PBEsol run on RhPdSi [P-62m] finished: density = 9.63 g/cm³, states at Fermi level = 0.59 per eV per atom
r2SCAN run on senarmontite (Sb2O3) finished: density = 5.37 g/cm³, energy above competing phases = -57 meV/atom, cohesive energy = 4.13 eV/atom [lab value: density = 5.583 g/cm³ (senarmontite, 299 K, X-ray cell volume); Sb2O3 (phase not stated): cohesive energy = 4.0547 eV per atom (0 K)]
r2SCAN run on K2 O8 P2 Zr1 [P-3] finished: density = 2.85 g/cm³, energy above competing phases = -22 meV/atom, cohesive energy = 5.66 eV/atom
r2SCAN+rVV10 run on LaInTe2 [R-3m] finished: density = 5.79 g/cm³, energy above competing phases = 113 meV/atom, cohesive energy = 4.19 eV/atom
vdW-DF-cx run on Ge2 I2 Te1 [P-3m1] finished: density = 5.56 g/cm³
r2SCAN run on B2 Mg1 O4 [P2_1/c] finished: density = 3.29 g/cm³, energy above competing phases = 37 meV/atom, cohesive energy = 6.36 eV/atom
r2SCAN+rVV10 run on Al2SnO(BO3)2 [R-3] finished: density = 3.08 g/cm³, energy above competing phases = 147 meV/atom, cohesive energy = 6.25 eV/atom
r2SCAN run on K3Cd4As4 [I4/mmm] finished: density = 4.87 g/cm³, energy above competing phases = 37 meV/atom, cohesive energy = 2.12 eV/atom, states at Fermi level = 0.25 per eV per atom
r2SCAN run on P2 Rb2 Sn1 [Ibam] finished: density = 3.41 g/cm³, energy above competing phases = 8 meV/atom, cohesive energy = 2.79 eV/atom
PBEsol run on C1 Hf4 N2 S2 [P-3m1] finished: density = 10.44 g/cm³, states at Fermi level = 0.22 per eV per atom
r2SCAN run on I2 K1 Na1 O6 [R3] finished: density = 4.02 g/cm³, energy above competing phases = 18 meV/atom, cohesive energy = 3.11 eV/atom
r2SCAN+rVV10 run on Ac1 Au3 Ba2 Si3 [P-6m2] finished: density = 8.29 g/cm³, energy above competing phases = 28 meV/atom, cohesive energy = 4.54 eV/atom, states at Fermi level = 0.51 per eV per atom
r2SCAN run on HBO2 [P1] finished: density = 2.48 g/cm³, energy above competing phases = 34 meV/atom, cohesive energy = 5.53 eV/atom [lab value: HBO2 (metaborite, P-43n): density = 2.47 g/cm³ (measured specific gravity)]
r2SCAN run on B1 Pd2 [Pnnm] finished: density = 9.76 g/cm³, energy above competing phases = -32 meV/atom, cohesive energy = 5.07 eV/atom, states at Fermi level = 0.26 per eV per atom [lab value: density = 9.93 g/cm³ (anti-CaCl2 type, calculated from lattice constants, X-ray)]
r2SCAN+rVV10 run on CaPbTi2O6 [Pm] finished: density = 6.24 g/cm³, cohesive energy = 6.25 eV/atom
r2SCAN+rVV10 run on Ca1 O3 Sn1 [R-3] finished: density = 5.18 g/cm³, energy above competing phases = 24 meV/atom, cohesive energy = 5.40 eV/atom [lab value: Ca1 O3 Sn1 (perovskite type, Pnma): density = 5.572 g/cm³ (X-ray cell volume)]
r2SCAN+rVV10 run on gamma-CuI [F-43m] finished: density = 5.91 g/cm³, cohesive energy = 2.96 eV/atom [lab value: density = 5.63 g/cm³ (marshite), cohesive energy = 123 kcal/mol (four-coordinate structure)]
PBE run on Pd1 Ru2 Zr3 [Cmmm] finished: density = 8.99 g/cm³, energy above competing phases = 45 meV/atom, cohesive energy = 6.58 eV/atom, states at Fermi level = 0.68 per eV per atom
r2SCAN+rVV10 run on H1 Pt2 [Cm], no spin finished: density = 18.15 g/cm³, cohesive energy = 4.81 eV/atom, states at Fermi level = 0.48 per eV per atom
PBEsol run on Ni3 P2 Ti1 [Pmn2_1] finished: density = 6.87 g/cm³, states at Fermi level = 0.76 per eV per atom
r2SCAN run on Ag1 La1 O1 Te1 [P4/nmm] finished: density = 7.24 g/cm³, energy above competing phases = -13 meV/atom, cohesive energy = 5.09 eV/atom
r2SCAN run on TiOF [P4/mmm] finished: density = 4.27 g/cm³, energy above competing phases = -6 meV/atom, states at Fermi level = 0.41 per eV per atom [lab value: TiOF (rutile, P42/mnm): density = 4.22 g/cm³ (X-ray density, X-ray cell)]
r2SCAN run on Zr3Be3Si2B [P-62m] finished: density = 4.98 g/cm³, energy above competing phases = 16 meV/atom, cohesive energy = 5.63 eV/atom, states at Fermi level = 0.23 per eV per atom
r2SCAN run on B1 Be2 N1 [P-3m1] finished: density = 2.62 g/cm³, energy above competing phases = 328 meV/atom, cohesive energy = 5.10 eV/atom, states at Fermi level = 0.09 per eV per atom